First-principles data

Fe6Co (R-3m), (0001) surface, 11.3 Å film by r2SCAN => E_vac − EF 3.85 eV
(001)-oriented ZrNiSi2 surface (#63), 7.6 Å slab by HISS => E_vac − EF 4.35 eV